{"compound": "amorphous mixed oxide of indium, gallium and zinc in the atomic proportions 1:3:2", "system": "Ga atom (neighbours O at 1.80, 1.90 and 1.92 Å; nearest metal In at 3.03 Å; 2.33 Å from the defect) with the most spin in its sphere at an O vacancy holding one H (charge 0; as H on metal; the missing O was bonded to 1 In and 3 Ga; nearest metals Ga at 1.7 Å, In at 2.2 Å, Ga at 2.3 Å, Ga at 2.4 Å and Ga at 3.0 Å)", "method": "LAK on r2SCAN geometries", "remark": "not checked against measurements; a learned potential made the glass; the isotropic part lacks core polarization; this form is never the stable one in HSE06", "Ga-69 isotropic HFCC [MHz]": 1599, "gallium-69 principal hyperfine value of least magnitude [MHz]": 1531, "intermediate-magnitude principal value of the ⁶⁹Ga hyperfine tensor [MHz]": 1532, "largest-magnitude principal value of the ⁶⁹Ga hyperfine tensor [MHz]": 1736}
{"compound": "[IrCl(H2O)5]3+ cation in aqueous media", "system": "octahedral structure, 2S + 1 = 2", "method": "B3LYP-D4/C-PCM with 12 explicit outer waters", "average Ir–Cl bond length [Å]": 2.277, "average iridium–water bond length [Å]": 2.032, "total number of HBs donated to the outer solvating waters": 10, "number of solute–outer water hydrogen bonds with the solute as acceptor": 1}
{"compound": "pristine rhodium (111) substrate", "system": "surface Rh atom (bonded to 9 Rh, and to N of the adsorbate; 0.2 Å above the adsorbate-free surface's top heavy atom; one of 2 alike) beside intact adsorbed SiMe2(NMe2)2, surface coverage 1.01 nm⁻²", "method": "r2SCAN ΔSCF on r2SCAN+rVV10 geometries", "remark": "its lab check passed, but had no case like this", "EB(Rh 3d5/2) (EF = 0, calibrated to one experimental line) [eV]": 307.06, "Rh 3d5/2 chemical shift referenced to the substrate's own Rh 3d5/2 line [eV]": -0.16, "initial-state component of the Rh 3d5/2 binding energy shift with respect to the substrate line [eV]": -0.29, "Rh 3d5/2 core-level shift from the substrate line (final-state part only) [eV]": 0.13}
{"compound": "Al1 Zr1", "space_group": "#63", "system": "Zr antisite on the Al site (Zr_{Al})", "method": "RPBE + dilute-defect thermodynamics", "remark": "not checked against measurements", "low-T effective defect formation energy, E_f^eff, for the on-stoichiometry crystal [eV]": 1.18}
{"compound": "gaseous Ni(PF3)4", "system": "10 Pa in N2 diluent (100 Pa)", "method": "unimolecular rate theory on CCSD(T)//PBE0-D3(BJ)", "remark": "the same calculation in ωB97M-V missed its lab check on main-group rates", "log10 of an upper bound on the total one-step unimolecular decomposition rate in s⁻¹ at 100 °C": -1.6, "log10 of an upper bound on the total one-step unimolecular decomposition rate in s⁻¹ at 200 °C": 3.2, "log10 of an upper bound on the total one-step unimolecular decomposition rate in s⁻¹ at 300 °C": 5.8, "log10 of an upper bound on the total one-step unimolecular decomposition rate in s⁻¹ at 400 °C": 6.5, "conservative (lower-bound) decomposition temperature, total one-step unimolecular rate of 0.01 s⁻¹ [°C]": 95}
{"compound": "Σ31 (651)[-111] symmetric tilt grain boundary in bcc Nb", "method": "DFT (PBEsol)", "remark": "not checked against measurements; may depend on the cell's size", "separation work [J m-2]": 4.02}
{"compound": "H abstraction from adsorbed SiH3OC(CH3)(CHC(CH3)(O)), giving SiH2OC(CH3)(CHC(CH3)(O))* + H*, on Ir(211)", "method": "RPBE//rev-vdW-DF2", "remark": "not checked against measurements; a lower, chelated state may have been missed; a pose with a barely broken bond is lower", "reaction energy with each species adsorbed separately [eV]": -1.69}
{"compound": "the reaction Al(C2H5)F* → AlF* + C2H5* on Al-terminated RuAl(100)", "method": "rev-vdW-DF2", "transition-state Al–C bond length for the bond being broken [Å]": 3.52, "abs(ν_imag) at the TS, rigid slab [cm^-1]": 23, "net Bader charge of the adsorbate at the transition state [e]": -1.24, "ZPE correction to Ea,fwd [eV]": -0.05}